Simulation summary

B1 MgO in which 1 Mg atoms are replaced by Al and 1 more by Li, in 16 formula units, lowest-energy configuration in the search, zero-stress geometry, symmetry I4/mmm; r²SCAN+rVV10 (remark: not checked against measurements); O weight at the valence band maximum (VBM): 0.98; O character of the CBM: 0.50; Mg character of the CBM: 0.42; Al character of the CBM: 0.05